Calculated properties

Calculations on a (11-2)-oriented surface of ScTi<sub>2</sub>N<sub>2</sub> (space group C2/m, no. 12) with r2SCAN yield a specific surface energy of 1.61 J m-2. Calculations on a (311)-oriented surface of fersmite (calcium metaniobate) with r²SCAN+rVV10 yield a specific surface energy of 1.16 J m-2. Calculations on a (110)-oriented surface of AcAl<sub>12</sub> (space group I4/mmm, no. 139) with r2SCAN yield a specific surface energy of 1.03 J m-2. With r²SCAN+rVV10, we obtain for a (20-1)-oriented surface of PtGa<sub>3</sub>(NO<sub>2</sub>)<sub>4</sub>(NO<sub>3</sub>)<sub>16</sub> (space group C2, no. 5) a specific surface energy of 0.19 J m-2. Calculations on the (10-12) surface of Sr2CaO3 (space group P-3m1) with r2SCAN yield a specific surface energy of 0.64 J m-2. Calculations on a (301)-oriented surface of Na<sub>2</sub>CdSnS<sub>4</sub> (space group I-4, no. 82) with r2SCAN yield a specific surface energy of 0.44 J m-2. Calculations on a (110)-oriented surface of BaMg<sub>11</sub>Al (space group C2/m, no. 12) with r2SCAN yield a specific surface energy of 0.71 J m-2. Calculations on the (201) surface of Cu2InSe2S (space group C2/m) with r2SCAN yield a specific surface energy of 0.31 J m-2. Calculations on the (021) surface of Sc5Rh2In4 (space group Pbam) with r2SCAN yield a specific surface energy of 1.43 J m-2. With r2SCAN, we obtain for a (20-1)-oriented surface of magnesium metavanadate (space group C2/m, no. 12) a specific surface energy of 0.52 J m-2. With r2SCAN, we obtain for a (231)-oriented surface of Cu<sub>4</sub>SiP<sub>8</sub> (space group I4<sub>1</sub>/a, no. 88) a specific surface energy of 0.87 J m-2. Calculations on the (0001) surface of Ba6Ru3O12Cl2 (space group P-3m1) with r2SCAN yield a specific surface energy of 0.19 J m-2. With r2SCAN, we obtain for the (101) surface of MgAg7Zn4 (space group P-1) a specific surface energy of 0.92 J m-2. With r2SCAN, we obtain for a (10-14)-oriented surface of Zr<sub>4</sub>O (space group R-3, no. 148) a specific surface energy of 1.99 J m-2. Calculations on a (2-10)-oriented surface of Ag<sub>4</sub>Cu<sub>4</sub>Al<sub>8</sub>Te<sub>15</sub>S (space group P1, no. 1) with r2SCAN yield a specific surface energy of 0.35 J m-2. With r²SCAN+U+rVV10, we obtain for a (100)-oriented surface of CuCdF<sub>4</sub> (space group I4/mcm, no. 140) a specific surface energy of 0.71 J m-2.